At the DFT (PBEsol) level, a neutral silicon vacancy defect (Vac_Si) (site 2 of 4) in SnSi4C5 [No. 160] (40-atom cell) (remark: doubtful) shows a total spin magnetic moment of the cell of 0.231 μ_B and a maximum spin magnetic moment on a single atom of 0.094 μ_B.
According to DFT (PBEsol), chlorine-site tellurium (Te_Cl) in Cs2ReCl6 (cesium hexachlororhenate(IV)) [No. 225] (1 in 24) has a total spin magnetic moment of the cell of 11 μ_B and a maximum spin magnetic moment on a single atom of 2.282 μ_B.